First-principles data

r²SCAN run on MgCuAuAl [F4̄3m] (remark: metallic, and in good metals electrons carry most of the heat) finished: Pugh's ratio B/G = 3.12, longitudinal speed of sound = 4.35 km/s, transverse wave speed cT = 2.06 km/s, mean sound speed = 2.32 km/s, Debye temp. = 278 K, κL,min = 0.77 W/(m K)
HSE run on copper selenite [Pbca] finished: calculated smallest direct gap = 3.48 eV
r²SCAN run on YRuB4 [Pbam] finished: Vzz(Y) = 3.10 ×10²¹ V/m², EFG asymmetry parameter η at the Y site = 0.51, Vzz(Ru) = 5.27 ×10²¹ V/m², EFG asymmetry parameter η at the Ru site = 0.46, magnitude of the Ru quadrupole coupling constant = 58.6 MHz, Ru NQR frequency ν_NQR (highest line) = 16.9 MHz
r²SCAN run on TlLa(CO₃)₂ [C2/c] finished: E_hull = 3 meV atom⁻¹, cohesive energy Ec = 5.91 eV per atom, ρ = 5.15 g/cm³, DFT+SOC formation energy = -2.063 eV per atom
r²SCAN run on Ir₄Sn₃Ge [Pm] finished: reflectance (λ = 450 nm) = 49 %, reflectance (λ = 550 nm) = 52 %, reflectance (λ = 633 nm) = 54 %, reflectance (λ = 650 nm) = 55 %
r²SCAN run on MnCoGe [Ima2] finished: cell volume per atom = 12.9 A^3/atom
r2SCAN+rVV10 run on Cs₂CeBi₂S₆ [C2/m] finished: electron density-of-states effective mass = 33 m₀, conduction-band effective DOS at 300 K = 4.6e+21 cm^-3, energy separation to the next conduction band = 0.13 eV, effective hole mass = 1.2 m₀, valence-band density-of-states effective mass = 1.3 m₀, effective density of states in the valence band at 300 K = 3.9e+19 cm^-3
r²SCAN run on TiCu₂ [I4/mmm] finished: distance between nearest copper atoms = 2.53 Å, minimum Ti–Cu interatomic distance = 2.62 Å